α-cristobalite SiO2(101) with 4.9 single silanols per nm², reaction O-HfCl3* + H2Se → O-HfCl2(SeH)* + HCl (co-reactant's ligand exchange; following O-H* + HfCl4 → O-HfCl3* + HCl; the grafted Hf is bonded to one O and one OH of the surface), 1.63 nm² cell by HSE06-D3(BJ)//r2SCAN+rVV10 (remark: r2SCAN+rVV10 missed its lab check on barriers; a lower path may exist) => energy barrier measured from the adsorbed state 0.92 eV, transition-state energy relative to the separated reactants 0.41 eV, E_a,rev (from adsorbed products) 0.22 eV, overall activation energy, largest rise from any state to a later one, with desorption included 1.05 eV
ZnGaInO4 in P2/m, monoclinic, tungsten–vacancy complex (W_In–V_Zn), ordered cation distribution, stable (not metastable) configuration for each charge state by HSEsol (remark: the supercell may bias an open shell's anisotropy; not checked against measurements) => lowest principal value of the defect elastic dipole, q = +2, Fermi energy at the valence-band maximum (expansion positive) -10.8 eV, P_2 (principal elastic dipole components ordered P_1 ≤ P_2 ≤ P_3, positive = expansive), q = +2, E_F = E_VBM -1.2 eV, largest eigenvalue of the defect force-dipole tensor at charge +2, with the Fermi level at the valence band edge (positive when the defect expands the lattice) 7.7 eV
zircon-type HfSiO4, aluminum replacing silicon (Al_Si), spin magnetic moments of 1 and 0 μB in charge states 0 and -1, respectively by DFT (r2SCAN) (remark: the same atoms are lower as another defect; such energies were too low in their lab check) => photon energy of vertical emission on electron capture at charge 0, if radiative 5.40 eV, vertical hole photoionization energy of the defect in charge state 0 0.59 eV
Cu(110) surface carrying 8.4 adsorbed hydrogen atoms per nm², with no termination before adsorption, 0.72 nm^2 surface supercell by r2SCAN+rVV10 => mean net atomic charge (Bader) before modification, surface Cu that gains 1 added H neighbors -0.01 e, average Bader charge on surface Cu atoms with 1 added H, after surface modification 0.12 e, mean Cu–Cu back-bond length before modification, for back bonds that stay intact, surface Cu bonded to 1 of the added H 2.493 angstrom, average backbond length to Cu after the modification for surface Cu bound to 1 of the added H (intact backbonds only) 2.515 angstrom
MoOF4 adsorbed on Mo(110) by optB88-vdW//rev-vdW-DF2 (remark: the same calculation in rev-vdW-DF2 missed its lab check on binding energies) => ΔG_ads (harmonic approximation, 200 °C, 10 Pa) -2.33 eV, ΔG_ads (harmonic approximation, 300 °C, 10 Pa) -2.06 eV, ΔG_ads (harmonic approximation, 400 °C, 10 Pa) -1.78 eV
monoclinic HfO2, lithium replacing hafnium (Li_Hf), -3 charge state, 1 × 10²⁰ defects per cm³, excluding scattering by free carriers, isotropic average by r2SCAN + T-matrix and Boltzmann transport (remark: this method missed its lab check on dopants that give free carriers; the defect's scattering is probably a little low; the host's anharmonic force constants fit less well than usual; rough, as an atom is too loosely held to be harmonic) => phonon heat conductivity at a temperature of 200 K 12.8 W m⁻¹ K⁻¹, phonon heat conductivity at a temperature of 400 K 7.44 W m⁻¹ K⁻¹, phonon heat conductivity at a temperature of 600 K 5.41 W m⁻¹ K⁻¹
otherwise clean Si(001)-2×1 with one Ge atom in the nearest top site of the same kind that isn't bonded to the site, reaction H* + H* → H2(g) (recombinative desorption) at neighbouring atoms of two dimers in one row (Si-H and Si-H), periodic surface cell, 2.36 nm² by RPBE//r2SCAN+rVV10 (remark: not checked against measurements; a bare dimer is flat rather than buckled in some state; includes a rearrangement after desorption) => desorption energy of the gaseous product -0.56 eV
pristine Ru(0001), reaction RuCpEt(CO)2 → Ru(C5H5)Et(CO)* + CO* (RuCpEt(CO)2 = dicarbonyl(cyclopentadienyl)(ethyl)ruthenium) at a full inhibitor layer of (dimethylamino)trimethylsilane (bound by SiMe3(NMe2) → SiC5H14N* + ½ H2; 1.9 per nm²), less one molecule per cell,, 10 Pa gas pressure, 1.57 nm² cell by transition-state theory on r2SCAN+rVV10 (remark: not checked against measurements; the product can fall back, so it assumes a further step that takes 1 s; with estimated vibrations) => log10(r_net / s⁻¹) per site at 150 °C, competing reactions neglected 2.3, log10(r_net / s⁻¹) per site at 250 °C, competing reactions neglected 2.1, log10(r_net / s⁻¹) per site at 350 °C, competing reactions neglected 1.9
alpha-Al2O3 in R-3c, Au on Al's site, charge -2, Au relaxed off the site by DFT-PBEsol => Au–O distance for the 3 nearest O atoms among the neighbors of Au and of its initial site 2.07 angstrom, k_stretch(Au–O) for the 3 nearest O neighbouring Au or its starting site 11.0 eV/Å², length of the 4th to 6th shortest Au···O contacts among O atoms neighboring Au or its site before relaxation 2.67 angstrom, radial force constant for the 4th to 6th shortest Au–O contacts (counting O atoms neighbouring Au or its unrelaxed site) 2.1 eV/Å²
MoF4 on Si-terminated Mo5Si3(110) by optB88-vdW//rev-vdW-DF2 (remark: the same calculation in rev-vdW-DF2 missed its lab check) => adsorption energy E_ads (negative = bound) -2.64 eV, formation energy with Mo(s), HF(g) and H2(g) as reference states -2.66 eV
H_i at the t-MoSi2(110)/3C-SiC(111) CSL interface (Si-terminated SiC), one impurity atom per 0.71 nm², near-coincidence match of 4:9 surface cells, in-plane rotation 0.1°, misfit accommodated by straining SiC -2% and -2.3% by DFT (r2SCAN) (remark: this method missed its lab check; an idealized interface, with no sites tried inside the SiC) => change in Griffith work of interfacial separation per solute atom (Rice-Wang, negative if embrittling), solute on the MoSi2 fracture surface -0.21 eV, shift in the work of separation per unit interface area due to segregation, for cleavage leaving the solute on MoSi2 -0.05 J/m2
gaseous W(OH)2⁻, quartet, anion of: dihydroxotungsten by r2SCAN-D4//ωB97X-D3(BJ) (remark: the doublet is spin-contaminated, so the true gap may differ much) => doublet–quartet electronic energy gap (E_D − E_Q) 0.18 eV